First-principles data

Task: estimate the rev-vdW-DF2 result for the band of the bend of SiH bonded to three Si (2 modes per cell) at the reacting site before the step Si-H* + HfCl4 → Si-HfCl3* + HCl on fully H-covered Si(110) surface (one terminal H per first-layer Si) (computational cell 1.3 nm² in area).
Answer: intensity-weighted harmonic frequency ΣI_iω_i/ΣI_i 607 cm-1

Q: What does r²SCAN+rVV10 give for the band of the Mo-O stretch of O bonded to Mo and Si (mixed with the Si-O stretch of O bonded to Mo and Si; one mode per cell) at the reacting site before the step O-MoCl4* + NH3 → O-MoCl3(NH2)* + HCl (earlier: MoCl5 binds at O-H and loses Cl as HCl) on α-cristobalite SiO2(101) with a single-silanol density of 4.9 nm⁻² (computational cell 1.6 nm² in area) (remark: such values missed their lab check in r2SCAN+rVV10)?
A: The harmonic frequency is 954 cm-1.